1. AuIrV6 [No. 200]: PBEsol density of states within about 0.4 eV of the Fermi level 1.072 states/eV per atom, shear modulus (Hill average) 107.5 GPa, Young's modulus (Hill average) 279.7 GPa, elastic constant C11 426.8 GPa, elastic constant C12 138.0 GPa, elastic constant C44 88.10 GPa
2. ZrTa2NbN4 [P-6m2], neutral N vacancy (next to 3 Nb and 3 Ta), 32-atom cell: r2SCAN density of states within about 0.4 eV of the Fermi level 0.336 states/eV per atom
3. Ag6InSb [P-6m2], Cd substituting for Ag (site 1 of 2), 1 in 18: HSE06 density of states within about 0.4 eV of the Fermi level 0.232 states/eV per atom
4. Ir3Ni [P4/mmm], neutral Ni-on-Ir antisite (next to 12 Ir), 32-atom cell: vdW-DF-C09 density of states within about 0.4 eV of the Fermi level 1.241 states/eV per atom